Calculated properties

SnGeO3 (Cmcm, No. 63) was studied in MACE-MPA-0 (machine-learned potential), where its formation energy from the elements equals -1.51 eV/atom. Ca2MnMoO6 (I4/m) was studied in PBEsol (remark: doubtful), where its magnetization M equals 0.17 μB per atom.